With DFT (r2SCAN), we obtain for the (10-11) surface of La3Cu2 (R-3) a specific surface energy of 0.81 J/m2.

Calculations on the (001) surface of SrBiSe2F (P21/m) with r2SCAN+rVV10 yield a specific surface energy of 0.27 J/m2.

Calculations on the (221) face of Pd3S4Y (Pm-3n, no. 223) with DFT (r2SCAN) yield a specific surface energy of 0.83 J/m2.

With DFT (r2SCAN), we obtain for the (22-43) face of niobium digermanide (P6_222, no. 180) a specific surface energy of 1.59 J/m2.